| compound | system | theory | remark | quadrupolar coupling C_Q(²H) [MHz] | η (EFG) |
|---|---|---|---|---|---|
| amorphous In-Ga oxide (In:Ga = 1:2) | H atom (neighbours Ga at 1.53 Å (which has 4 O); nearest O at 2.72 and 2.86 Å) at an O vacancy holding two H (charge 0; as two H on metals; the missing O was bonded to 2 In and 1 Ga; nearest metals Ga at 1.9 Å, Ga at 2.7 Å, In at 2.9 Å, Ga at 3.2 Å and In at 3.3 Å) | DFT (r2SCAN) | such values missed their lab check, which had only other elements; a learned potential made the glass | 0.080 | 0.02 |
| amorphous Ga-Zn mixed oxide with a molar Ga-to-Zn ratio of 1:1 | H atom (of a hydroxyl; nearest O at 1.027 and 1.59 Å; its O has Ga at 1.91 Å (which has 4 O), Zn at 2.03 Å (4 O), Zn at 2.12 Å (4 O)) at interstitial H (charge -1; as a hydroxyl; nearest metals Zn at 2.5 Å, Ga at 2.5 Å, Zn at 2.5 Å, Ga at 2.6 Å and Ga at 3.0 Å) | HSE06 on r2SCAN geometries | such values missed their lab check, which had only other elements; a learned potential made the glass; metals trap two of the electrons; includes a lasting rearrangement of the glass | 0.140 | 0.03 |
| amorphous indium gallium zinc oxide with an atomic ratio of In:Ga:Zn = 1:3:6 | H atom (of a hydroxyl; nearest O at 0.997 and 1.64 Å; its O has Zn at 2.01 Å (which has 4 O), Zn at 2.01 Å (4 O), Ga at 2.03 Å (5 O)) at interstitial H (charge +1; as a hydroxyl; nearest metals Zn at 2.3 Å, Zn at 2.4 Å, Ga at 2.5 Å, Zn at 2.6 Å and Ga at 2.7 Å) | HSE06 on r2SCAN geometries | such values missed their lab check, which had only other elements; a learned potential made the glass | 0.197 | 0.05 |
| amorphous InGaZnO4 with a low mass density of 5.53 g cm⁻³ | H atom (neighbours In at 1.69 Å (which has 3 O); nearest O at 2.50 and 2.67 Å) at an O vacancy with one H 2.7 Å away (charge -1; as H on metal; the missing O was bonded to 2 In and 1 Zn; the metals nearest to the vacant site are Zn at 1.7 Å, In at 1.7 Å, In at 2.3 Å, Zn at 3.2 Å and In at 3.3 Å) | DFT (r2SCAN) | such values missed their lab check, which had only other elements; a learned potential made the glass; metals trap two of the electrons, and in HSE06 such forms are almost never as stable as charge +1 | 0.069 | 0.04 |
| amorphous Ga-Zn mixed oxide with a molar Ga-to-Zn ratio of 2:1 | H atom (of a hydroxyl; nearest O at 0.984 and 1.72 Å; its O has Ga at 1.91 Å (which has 5 O), Zn at 1.93 Å (4 O)) at interstitial H (charge +1; as a hydroxyl; nearest metals Ga at 2.4 Å, Ga at 2.5 Å, Zn at 2.5 Å, Ga at 2.6 Å and Ga at 3.4 Å) | LAK on r2SCAN geometries | such values missed their lab check, which had only other elements; a learned potential made the glass; includes a lasting rearrangement of the glass | 0.228 | 0.04 |
| amorphous In-Ga-Zn oxide (In:Ga:Zn = 2:3:1) | H atom (neighbours Ga at 1.65 Å (which has 4 O), Zn at 1.72 Å (3 O); nearest O at 2.53 and 2.58 Å) at an O vacancy with one H 2.0 Å away (charge -1; as H on metal; the missing O was bonded to 1 In and 2 Ga; the metals nearest to the vacant site are In at 1.5 Å, Ga at 2.0 Å, Ga at 2.6 Å, Zn at 3.3 Å and Ga at 3.4 Å) | HSE06 on r2SCAN geometries | such values missed their lab check, which had only other elements; a learned potential made the glass; it may ionize in a larger cell; metals trap two of the electrons, and in HSE06 such forms are almost never as stable as charge +1 | 0.087 | 0.14 |
| amorphous Ga-Zn mixed oxide with a molar Ga-to-Zn ratio of 5:1 | H atom (of a hydroxyl; nearest O at 0.967 and 2.47 Å; its O has Ga at 2.02 Å (which has 5 O), Ga at 2.04 Å (5 O)) at interstitial H (charge -1; as a hydroxyl; nearest metals Ga at 2.4 Å, Ga at 2.5 Å, Ga at 2.9 Å, Ga at 3.0 Å and Ga at 3.2 Å) | LAK on r2SCAN geometries | such values missed their lab check, which had only other elements; a learned potential made the glass; metals trap two of the electrons; includes a lasting rearrangement of the glass | 0.300 | 0.02 |
| amorphous In-Ga mixed oxide with a molar In-to-Ga ratio of 1:1 | H atom (neighbours In at 1.80 Å (which has 4 O), Ga at 1.92 Å (4 O); nearest O at 2.51 and 2.69 Å; H at 2.05 Å) at an O vacancy holding two H (charge 0; as two H on metals; the missing O was bonded to 2 In and 2 Ga; nearest metals Ga at 2.2 Å, Ga at 2.2 Å, In at 2.3 Å, In at 2.8 Å and In at 3.4 Å) | HSE06 on r2SCAN geometries | such values missed their lab check, which had only other elements; a learned potential made the glass | 0.064 | 0.15 |